DFT results

Tl2Al2P2SbAs in Pmm2 (superlattice with 1/1 periodicity) was studied in PET-OMat-S+D3(BJ) (machine-learned potential), where its Voigt–Reuss–Hill shear modulus equals 27.02 GPa, its Young's modulus (Voigt–Reuss–Hill average) equals 70.00 GPa, its largest normal-mode wavenumber at the simulation cell's Brillouin-zone center equals 381.7 cm⁻¹, its Poisson's ratio from the Hill-averaged bulk and shear moduli equals 0.295, its longitudinal sound velocity vl (polycrystalline) equals 4.064 km/s and its transverse wave speed cT in a polycrystalline solid equals 2.190 km/s.

Within EAM (force field), Pt2Ag5Au5 in Pmma (2 + 2 superlattice) is found to have a Voigt–Reuss–Hill shear modulus of 34.06 GPa, a Young's modulus (Voigt–Reuss–Hill average) of 94.39 GPa, a Poisson's ratio from the Hill-averaged bulk and shear moduli of 0.386, a longitudinal sound velocity vl (polycrystalline) of 3.373 km/s, a transverse wave speed cT in a polycrystalline solid of 1.456 km/s and a Debye temperature (elastic) of 192.4 K.

Within PET-OMat-S (machine-learned potential), Cs2BiSbTe4 in Pm (superlattice with 1/1 periodicity) is found to have a Voigt–Reuss–Hill shear modulus of 12.03 GPa, a Young's modulus (Voigt–Reuss–Hill average) of 30.94 GPa, a Poisson's ratio from the Hill-averaged bulk and shear moduli of 0.285, a longitudinal sound velocity vl (polycrystalline) of 2.689 km/s, a transverse wave speed cT in a polycrystalline solid of 1.473 km/s and a Debye temperature (elastic) of 141.3 K.

Within DFT-PBEsol, ordered PbSe0.5S0.5 in P4/nmm (superlattice with 2/2 periodicity) is found to have a Voigt–Reuss–Hill shear modulus of 31.14 GPa, a Young's modulus (Voigt–Reuss–Hill average) of 78.85 GPa, a Poisson's ratio from the Hill-averaged bulk and shear moduli of 0.266, a longitudinal sound velocity vl (polycrystalline) of 3.484 km/s, a transverse wave speed cT in a polycrystalline solid of 1.967 km/s and a Debye temperature (elastic) of 216.8 K.

Within PET-OMAD-S (machine-learned potential), In2Ag3Au3Sb2 in P2_1/m (superlattice with 2/2 periodicity) (remark: doubtful: it relaxed to a cell whose proportions differ from the given one's by over 8%) is found to have a Voigt–Reuss–Hill shear modulus of 14.80 GPa, a Young's modulus (Voigt–Reuss–Hill average) of 41.95 GPa, a Poisson's ratio from the Hill-averaged bulk and shear moduli of 0.417, a longitudinal sound velocity vl (polycrystalline) of 3.033 km/s, a transverse wave speed cT in a polycrystalline solid of 1.143 km/s and a Debye temperature (elastic) of 141.5 K.

tetragonal Pt2Si was studied in PET-OMat-S (machine-learned potential), where its Voigt–Reuss–Hill shear modulus equals 58.95 GPa, its Young's modulus (Voigt–Reuss–Hill average) equals 161.4 GPa, its stiffness matrix element C11 equals 279.5 GPa, its stiffness matrix element C12 equals 195.9 GPa, its stiffness matrix element C13 equals 170.0 GPa and its stiffness matrix element C33 equals 235.8 GPa.

Within PET-MAD-S 1.6 (machine-learned potential), MgCdScN in P2/c (2 + 2 superlattice) is found to have a Voigt–Reuss–Hill shear modulus of 31.13 GPa, a Young's modulus (Voigt–Reuss–Hill average) of 80.91 GPa, a Poisson's ratio from the Hill-averaged bulk and shear moduli of 0.299, a longitudinal sound velocity vl (polycrystalline) of 4.875 km/s, a transverse wave speed cT in a polycrystalline solid of 2.608 km/s and a Debye temperature (elastic) of 332.5 K.

Ti2AlO in P63/mmc was studied in SevenNet-0 (machine-learned potential), where its Voigt–Reuss–Hill shear modulus equals 42.28 GPa, its Young's modulus (Voigt–Reuss–Hill average) equals 115.0 GPa, its stiffness matrix element C11 equals 177.9 GPa, its stiffness matrix element C12 equals 121.0 GPa, its stiffness matrix element C13 equals 106.5 GPa and its stiffness matrix element C33 equals 210.3 GPa.

TaRuSi in P-6m2 was studied in PET-OMat-S (machine-learned potential), where its Voigt–Reuss–Hill shear modulus equals 73.05 GPa, its Young's modulus (Voigt–Reuss–Hill average) equals 197.5 GPa, its stiffness matrix element C11 equals 361.5 GPa, its stiffness matrix element C12 equals 230.1 GPa, its stiffness matrix element C13 equals 115.4 GPa and its stiffness matrix element C33 equals 371.6 GPa.

Within MACE-MPA-0+D3(BJ) (machine-learned potential), CuAgO3 in C2 (1 + 1 superlattice) is found to have a Voigt–Reuss–Hill shear modulus of 32.01 GPa, a Young's modulus (Voigt–Reuss–Hill average) of 84.68 GPa, a largest normal-mode wavenumber at the simulation cell's Brillouin-zone center of 516.0 cm⁻¹, a Poisson's ratio from the Hill-averaged bulk and shear moduli of 0.323, a longitudinal sound velocity vl (polycrystalline) of 4.394 km/s and a transverse wave speed cT in a polycrystalline solid of 2.248 km/s.

Within MACE-MPA-0 (machine-learned potential), Pt6AgAu in P4/mmm (superlattice with 1/1 periodicity) is found to have a Voigt–Reuss–Hill shear modulus of 53.47 GPa, a Young's modulus (Voigt–Reuss–Hill average) of 147.1 GPa, a Poisson's ratio from the Hill-averaged bulk and shear moduli of 0.376, a longitudinal sound velocity vl (polycrystalline) of 3.744 km/s, a transverse wave speed cT in a polycrystalline solid of 1.671 km/s and a Debye temperature (elastic) of 222.8 K.

MgCoNiIn in F-43m was studied in PET-OMat-S (machine-learned potential), where its Voigt–Reuss–Hill shear modulus equals 46.24 GPa, its Young's modulus (Voigt–Reuss–Hill average) equals 121.9 GPa, its stiffness matrix element C11 equals 136.1 GPa, its stiffness matrix element C12 equals 99.38 GPa, its stiffness matrix element C44 equals 84.29 GPa and its Poisson's ratio from the Hill-averaged bulk and shear moduli equals 0.318.

Within PET-OMAD-S (machine-learned potential), Ga4P2SbAs in Cm (superlattice with 1/1 periodicity) is found to have a Voigt–Reuss–Hill shear modulus of 37.23 GPa, a Young's modulus (Voigt–Reuss–Hill average) of 93.88 GPa, a largest normal-mode wavenumber at the simulation cell's Brillouin-zone center of 342.5 cm⁻¹, a Poisson's ratio from the Hill-averaged bulk and shear moduli of 0.261, a HV (empirical estimate) of 5.621 GPa and a longitudinal sound velocity vl (polycrystalline) of 4.834 km/s.

BaPt2Ag2Au in Cccm was studied in PET-OMAD-S (machine-learned potential), where its Voigt–Reuss–Hill shear modulus equals 40.97 GPa, its Young's modulus (Voigt–Reuss–Hill average) equals 108.6 GPa, its largest normal-mode wavenumber at the simulation cell's Brillouin-zone center equals 213.3 cm⁻¹, its Poisson's ratio from the Hill-averaged bulk and shear moduli equals 0.325, its longitudinal sound velocity vl (polycrystalline) equals 3.515 km/s and its transverse wave speed cT in a polycrystalline solid equals 1.789 km/s.

wurtzite GeC was studied in PBEsol+D3(BJ), where its Voigt–Reuss–Hill shear modulus equals 147.5 GPa, its Young's modulus (Voigt–Reuss–Hill average) equals 345.9 GPa, its stiffness matrix element C11 equals 404.6 GPa, its stiffness matrix element C12 equals 90.97 GPa, its stiffness matrix element C13 equals 36.49 GPa and its stiffness matrix element C33 equals 445.6 GPa.

La2ScGaC in P4/mmm was studied in PET-OMAD-S (machine-learned potential), where its Voigt–Reuss–Hill shear modulus equals 30.79 GPa, its Young's modulus (Voigt–Reuss–Hill average) equals 79.95 GPa, its stiffness matrix element C11 equals 135.2 GPa, its stiffness matrix element C12 equals 18.88 GPa, its stiffness matrix element C13 equals 35.04 GPa and its stiffness matrix element C33 equals 149.2 GPa.

NiPtAl4 in P4/mmm (superlattice with 1/1 periodicity) was studied in MACE-MPA-0 (machine-learned potential), where its Voigt–Reuss–Hill shear modulus equals 44.24 GPa, its Young's modulus (Voigt–Reuss–Hill average) equals 117.0 GPa, its Poisson's ratio from the Hill-averaged bulk and shear moduli equals 0.323, its longitudinal sound velocity vl (polycrystalline) equals 5.261 km/s, its transverse wave speed cT in a polycrystalline solid equals 2.691 km/s and its Debye temperature (elastic) equals 353.4 K.

Cs3CuAgI in Pmma (superlattice with 2/2 periodicity) was studied in MACE-MPA-0 (machine-learned potential), where its Voigt–Reuss–Hill shear modulus equals 3.62 GPa, its Young's modulus (Voigt–Reuss–Hill average) equals 9.56 GPa, its Poisson's ratio from the Hill-averaged bulk and shear moduli equals 0.321, its longitudinal sound velocity vl (polycrystalline) equals 1.821 km/s, its transverse wave speed cT in a polycrystalline solid equals 0.934 km/s and its Debye temperature (elastic) equals 86.60 K.

ordered Ni3Si0.5Ge0.5 in R-3m (superlattice with 2/2 periodicity) was studied in MACE-MPA-0 (machine-learned potential), where its Voigt–Reuss–Hill shear modulus equals 87.34 GPa, its Young's modulus (Voigt–Reuss–Hill average) equals 228.2 GPa, its Poisson's ratio from the Hill-averaged bulk and shear moduli equals 0.306, its longitudinal sound velocity vl (polycrystalline) equals 6.079 km/s, its transverse wave speed cT in a polycrystalline solid equals 3.212 km/s and its Debye temperature (elastic) equals 479.2 K.

α-Ta2C was studied in MACE-MPA-0 (machine-learned potential), where its Voigt–Reuss–Hill shear modulus equals 130.1 GPa, its Young's modulus (Voigt–Reuss–Hill average) equals 340.4 GPa, its stiffness matrix element C11 equals 498.2 GPa, its stiffness matrix element C12 equals 178.1 GPa, its stiffness matrix element C13 equals 194.9 GPa and its stiffness matrix element C33 equals 532.2 GPa.

Ta2CoAgCu4 in P2_1/m (superlattice with 2/2 periodicity) was studied in EAM (force field), where its Voigt–Reuss–Hill shear modulus equals 47.23 GPa, its Young's modulus (Voigt–Reuss–Hill average) equals 127.3 GPa, its Poisson's ratio from the Hill-averaged bulk and shear moduli equals 0.348, its longitudinal sound velocity vl (polycrystalline) equals 4.135 km/s, its transverse wave speed cT in a polycrystalline solid equals 1.998 km/s and its Debye temperature (elastic) equals 279.2 K.

Within MACE-MPA-0 (machine-learned potential), Ti3Mn3O in P31m (superlattice with 1/1 periodicity) is found to have a Voigt–Reuss–Hill shear modulus of 33.81 GPa, a Young's modulus (Voigt–Reuss–Hill average) of 89.96 GPa, a largest normal-mode wavenumber at the simulation cell's Brillouin-zone center of 372.1 cm⁻¹, a Poisson's ratio from the Hill-averaged bulk and shear moduli of 0.331, a longitudinal sound velocity vl (polycrystalline) of 5.227 km/s and a transverse wave speed cT in a polycrystalline solid of 2.629 km/s.

Within PET-OMat-S (machine-learned potential), NbZnCd2 in P4/mmm is found to have a Voigt–Reuss–Hill shear modulus of 54.09 GPa, a Young's modulus (Voigt–Reuss–Hill average) of 136.9 GPa, a stiffness matrix element C11 of 146.7 GPa, a stiffness matrix element C12 of 61.36 GPa, a stiffness matrix element C13 of 78.29 GPa and a stiffness matrix element C33 of 150.8 GPa.

CuIrAl4 in P4/mmm (superlattice with 1/1 periodicity) was studied in PET-OMAD-S (machine-learned potential), where its Voigt–Reuss–Hill shear modulus equals 35.65 GPa, its Young's modulus (Voigt–Reuss–Hill average) equals 96.27 GPa, its Poisson's ratio from the Hill-averaged bulk and shear moduli equals 0.350, its longitudinal sound velocity vl (polycrystalline) equals 5.000 km/s, its transverse wave speed cT in a polycrystalline solid equals 2.402 km/s and its Debye temperature (elastic) equals 317.2 K.

Within DFT-PBEsol, ordered Cd0.5Hg0.5Te in P3m1 (superlattice with 2/2 periodicity) is found to have a Voigt–Reuss–Hill shear modulus of 13.45 GPa, a Young's modulus (Voigt–Reuss–Hill average) of 36.40 GPa, a Poisson's ratio from the Hill-averaged bulk and shear moduli of 0.353, a longitudinal sound velocity vl (polycrystalline) of 2.943 km/s, a transverse wave speed cT in a polycrystalline solid of 1.402 km/s and a Debye temperature (elastic) of 144.2 K.

HfZrIr3Ni3 in Pmmm (superlattice with 2/2 periodicity) was studied in MACE-MPA-0 (machine-learned potential), where its Voigt–Reuss–Hill shear modulus equals 114.5 GPa, its Young's modulus (Voigt–Reuss–Hill average) equals 292.4 GPa, its Poisson's ratio from the Hill-averaged bulk and shear moduli equals 0.277, its longitudinal sound velocity vl (polycrystalline) equals 5.051 km/s, its transverse wave speed cT in a polycrystalline solid equals 2.806 km/s and its Debye temperature (elastic) equals 380.7 K.

Within PET-OMat-S (machine-learned potential), Na2RhSbSe4 in P2/m (superlattice with 1/1 periodicity) is found to have a Voigt–Reuss–Hill shear modulus of 21.59 GPa, a Young's modulus (Voigt–Reuss–Hill average) of 55.15 GPa, a Poisson's ratio from the Hill-averaged bulk and shear moduli of 0.277, a longitudinal sound velocity vl (polycrystalline) of 3.708 km/s, a transverse wave speed cT in a polycrystalline solid of 2.059 km/s and a Debye temperature (elastic) of 237.0 K.

Zr8TeSe2S in P2/m (superlattice with 2/2 periodicity) was studied in SevenNet-0 (machine-learned potential), where its Voigt–Reuss–Hill shear modulus equals 29.83 GPa, its Young's modulus (Voigt–Reuss–Hill average) equals 81.96 GPa, its Poisson's ratio from the Hill-averaged bulk and shear moduli equals 0.374, its longitudinal sound velocity vl (polycrystalline) equals 4.761 km/s, its transverse wave speed cT in a polycrystalline solid equals 2.136 km/s and its Debye temperature (elastic) equals 255.3 K.

Within PET-OMat-S (machine-learned potential), LaZnAlGaGe in P4mm (superlattice with 1/1 periodicity) is found to have a Voigt–Reuss–Hill shear modulus of 21.59 GPa, a Young's modulus (Voigt–Reuss–Hill average) of 58.49 GPa, a Poisson's ratio from the Hill-averaged bulk and shear moduli of 0.355, a longitudinal sound velocity vl (polycrystalline) of 3.970 km/s, a transverse wave speed cT in a polycrystalline solid of 1.884 km/s and a Debye temperature (elastic) of 230.9 K.

Within SevenNet-0 (machine-learned potential), TiPtGeSi in Pm is found to have a Voigt–Reuss–Hill shear modulus of 31.78 GPa, a Young's modulus (Voigt–Reuss–Hill average) of 88.36 GPa, a largest normal-mode wavenumber at the simulation cell's Brillouin-zone center of 329.2 cm⁻¹, a Poisson's ratio from the Hill-averaged bulk and shear moduli of 0.390, a longitudinal sound velocity vl (polycrystalline) of 4.501 km/s and a transverse wave speed cT in a polycrystalline solid of 1.911 km/s.

Within PET-OMAD-S (machine-learned potential), ZnGa2Se2S2 in Cmm2 (superlattice with 1/1 periodicity) is found to have a Voigt–Reuss–Hill shear modulus of 30.48 GPa, a Young's modulus (Voigt–Reuss–Hill average) of 76.03 GPa, a largest normal-mode wavenumber at the simulation cell's Brillouin-zone center of 322.1 cm⁻¹, a Poisson's ratio from the Hill-averaged bulk and shear moduli of 0.247, a longitudinal sound velocity vl (polycrystalline) of 4.423 km/s and a transverse wave speed cT in a polycrystalline solid of 2.562 km/s.

Within PET-OMAD-S (machine-learned potential), ordered Sr0.5Ca0.5Ir in Pmc2_1 is found to have a Voigt–Reuss–Hill shear modulus of 24.70 GPa, a Young's modulus (Voigt–Reuss–Hill average) of 66.17 GPa, a largest normal-mode wavenumber at the simulation cell's Brillouin-zone center of 278.1 cm⁻¹, a Poisson's ratio from the Hill-averaged bulk and shear moduli of 0.339, a longitudinal sound velocity vl (polycrystalline) of 3.498 km/s and a transverse wave speed cT in a polycrystalline solid of 1.725 km/s.